Computed values

[WC] Pd2AgSn intermetallic in P4/mmm, lattice fixed to that of Au2AgSn: N(E) within ~0.2 eV of E_F = 0.420 states/eV per atom
[PBEsol] titanium vanadium silicide (Ti2VSi2) in P4/mbm: N(E) within ~0.2 eV of E_F = 0.543 states/eV per atom
[HSE06] BaCrNiAs2 in I-4m2, at 8 GPa (remark: doubtful): N(E) within ~0.2 eV of E_F = 0.171 states/eV per atom, spin polarisation near the Fermi level = 99.95 %, maximum atom-resolved spin moment = 3.178 μ_B
[r²SCAN] anti-rutile Ti2N, uniaxial strain ε = -0.75% along [110]: N(E) within ~0.2 eV of E_F = 0.457 states/eV per atom, strain energy = 0.851 meV per atom, σ (uniaxial, tension positive) = -2.957 GPa